the reaction Ru(EtCp)2* → Ru(cyclo[C(CH2CH3)CCHCHCH])(EtCp)* + H* on Ru(10-15) precovered with 5.9 CO per nm² (1.69 nm² cell) was studied in RPBE//rev-vdW-DF2 (remark: the barrier may be too low, as DFT didn't follow the whole path; any barrier to entering the layer is left out), where its energy of the transition state relative to the gas-phase reactant equals 0.98 eV.

Within RPBE//rev-vdW-DF2, the reaction MoCp(CO)2(NO)* → MoCp(CO)(NO)* + CO* on Mo(110) precovered with 4.6 NH per nm² (1.75 nm² cell) is found to have an energy of the transition state relative to the gas-phase reactant of -2.13 eV and an energy of the transition state less that on the clean surface, both relative to the gas of 0.79 eV.